According to r2SCAN, Zr<sub>6</sub>AuGa (No. 200) has a CIELAB lightness L* of 86, an a* value of 2, a b* (CIELAB color) of 7 and a chroma (C*<sub>ab</sub>) of 7.

According to r2SCAN+rVV10, Au2Bi3 (P21/m) has a CIELAB lightness L* of 86, an a* value of 1, a b* (CIELAB color) of 2 and a chroma (C*<sub>ab</sub>) of 3.

According to r2SCAN, La<sub>6</sub>CO<sub>2</sub>N<sub>3</sub> (No. 12) has a CIELAB lightness L* of 50, an a* value of -5, a b* (CIELAB color) of -1 and a chroma (C*<sub>ab</sub>) of 5.

At the r2SCAN level, LaMgPt<sub>2</sub>Ga<sub>2</sub> (No. 164) shows a CIELAB lightness L* of 75, an a* value of 6, a b* (CIELAB color) of 9 and a chroma (C*<sub>ab</sub>) of 10.

At the r2SCAN+rVV10 level, Ca2PtBi (P4/mmm) shows a CIELAB lightness L* of 88, an a* value of -3, a b* (CIELAB color) of 16 and a chroma (C*<sub>ab</sub>) of 16.

At the r2SCAN level, SrNiIr<sub>2</sub>Ga<sub>4</sub> (No. 166) shows a CIELAB lightness L* of 79, an a* value of 6, a b* (CIELAB color) of 8 and a chroma (C*<sub>ab</sub>) of 10.

According to r2SCAN, IrCuIn2 (Amm2) has a CIELAB lightness L* of 80, an a* value of 3, a b* (CIELAB color) of 4 and a chroma (C*<sub>ab</sub>) of 5.

At the r2SCAN level, Mo<sub>6</sub>Cr<sub>7</sub> (No. 166) shows a CIELAB lightness L* of 82, an a* value of 1, a b* (CIELAB color) of -1 and a chroma (C*<sub>ab</sub>) of 2.

At the r2SCAN level, Pd<sub>2</sub>AuSi<sub>4</sub> (No. 166) shows a CIELAB lightness L* of 78, an a* value of 3, a b* (CIELAB color) of 4 and a chroma (C*<sub>ab</sub>) of 5.

At the r2SCAN level, Ti3AgN (Cmcm) shows a CIELAB lightness L* of 78, an a* value of 2, a b* (CIELAB color) of 4 and a chroma (C*<sub>ab</sub>) of 4.

According to r2SCAN+rVV10, Ge3Te4 (R-3m) has a CIELAB lightness L* of 80, an a* value of -2, a b* (CIELAB color) of -2 and a chroma (C*<sub>ab</sub>) of 3.

At the r2SCAN level, Pt<sub>2</sub>AgGa<sub>2</sub> (No. 127) shows a CIELAB lightness L* of 77, an a* value of 2, a b* (CIELAB color) of 5 and a chroma (C*<sub>ab</sub>) of 6.

At the r2SCAN level, YZn3Ga (I4mm) shows a CIELAB lightness L* of 75, an a* value of 1, a b* (CIELAB color) of 0.00 and a chroma (C*<sub>ab</sub>) of 1.

According to r2SCAN, Nb<sub>2</sub>CrMn (No. 123) has a CIELAB lightness L* of 82, an a* value of -2, a b* (CIELAB color) of 0.00 and a chroma (C*<sub>ab</sub>) of 2.

At the r2SCAN level, La<sub>2</sub>Bi<sub>2</sub>O<sub>7</sub> (No. 227) shows a CIELAB lightness L* of 51, an a* value of -12, a b* (CIELAB color) of 3 and a chroma (C*<sub>ab</sub>) of 12.

According to r2SCAN, Tb<sub>2</sub>Al<sub>3</sub>Ge<sub>4</sub> (No. 64) has a CIELAB lightness L* of 83, an a* value of 0.00, a b* (CIELAB color) of 1 and a chroma (C*<sub>ab</sub>) of 1.

According to r2SCAN, Hf<sub>2</sub>GaSb<sub>3</sub> (No. 115) has a CIELAB lightness L* of 73, an a* value of 2, a b* (CIELAB color) of -6 and a chroma (C*<sub>ab</sub>) of 6.

According to r2SCAN, Ti2Ni9Cu (P4/mmm) has a CIELAB lightness L* of 84, an a* value of 2, a b* (CIELAB color) of -2 and a chroma (C*<sub>ab</sub>) of 3.

According to r2SCAN, CuAl<sub>2</sub> (No. 141) has a CIELAB lightness L* of 89, an a* value of 0.00, a b* (CIELAB color) of 0.00 and a chroma (C*<sub>ab</sub>) of 0.00.

At the r2SCAN level, Y<sub>3</sub>RhIr<sub>2</sub> (No. 123) shows a CIELAB lightness L* of 77, an a* value of 5, a b* (CIELAB color) of 25 and a chroma (C*<sub>ab</sub>) of 26.

According to r2SCAN, Sc<sub>2</sub>PTe (No. 160) has a CIELAB lightness L* of 68, an a* value of -1, a b* (CIELAB color) of -3 and a chroma (C*<sub>ab</sub>) of 3.

At the r2SCAN level, MgZr<sub>3</sub>PdPt<sub>2</sub>In<sub>2</sub> (No. 38) shows a CIELAB lightness L* of 80, an a* value of 0.00, a b* (CIELAB color) of 6 and a chroma (C*<sub>ab</sub>) of 6.

According to r2SCAN, Mo3NNiPt (No. 198) has a CIELAB lightness L* of 84, an a* value of -1, a b* (CIELAB color) of 1 and a chroma (C*<sub>ab</sub>) of 1.

At the r2SCAN level, ZrMo (No. 74) shows a CIELAB lightness L* of 80, an a* value of 0.00, a b* (CIELAB color) of 0.00 and a chroma (C*<sub>ab</sub>) of 0.00.

At the r2SCAN level, Li<sub>4</sub>CaIn<sub>8</sub> (No. 139) shows a CIELAB lightness L* of 88, an a* value of 2, a b* (CIELAB color) of -1 and a chroma (C*<sub>ab</sub>) of 2.

At the r2SCAN level, Mg<sub>6</sub>AlSn (No. 38) shows a CIELAB lightness L* of 94, an a* value of 0.00, a b* (CIELAB color) of 0.00 and a chroma (C*<sub>ab</sub>) of 0.00.

At the r2SCAN level, MnNi<sub>2</sub> (No. 141) shows a CIELAB lightness L* of 80, an a* value of 0.00, a b* (CIELAB color) of 1 and a chroma (C*<sub>ab</sub>) of 1.

At the r2SCAN level, MgPd5P2 (Immm) shows a CIELAB lightness L* of 79, an a* value of -3, a b* (CIELAB color) of 15 and a chroma (C*<sub>ab</sub>) of 15.

According to r2SCAN, Ta<sub>3</sub>AlB<sub>8</sub> (No. 191) has a CIELAB lightness L* of 80, an a* value of 3, a b* (CIELAB color) of 7 and a chroma (C*<sub>ab</sub>) of 7.

According to r2SCAN, SrIr<sub>6</sub>Si<sub>4</sub> (No. 187) has a CIELAB lightness L* of 76, an a* value of 0.00, a b* (CIELAB color) of 3 and a chroma (C*<sub>ab</sub>) of 3.

According to r2SCAN+rVV10, La<sub>3</sub>YO (No. 221) has a CIELAB lightness L* of 86, an a* value of 0.00, a b* (CIELAB color) of 5 and a chroma (C*<sub>ab</sub>) of 5.

At the r2SCAN level, CeCr<sub>2</sub>Si<sub>2</sub>C (No. 123) shows a CIELAB lightness L* of 73, an a* value of 2, a b* (CIELAB color) of 1 and a chroma (C*<sub>ab</sub>) of 2.